DFT results

CsAgInF6 (space group Imma) was studied in r2SCAN shifted to the HSE06 gap, where its calculated absorption edge offset above Eg equals 0.13 eV, its direct absorption edge (α = 10 μm⁻¹) equals 3.02 eV, its absorption coefficient at 589 nm from direct transitions equals 0.00 per μm and its ideal solar cell efficiency for a 0.5 μm thick absorber with direct absorption only equals 6.1 %.
Within DFT-r2SCAN, CCaCo₂P (space group Cmcm) is found to have an interband imaginary permittivity ε″ at 3 eV of 14 and an interband imaginary permittivity ε″ at 5 eV of 4.7.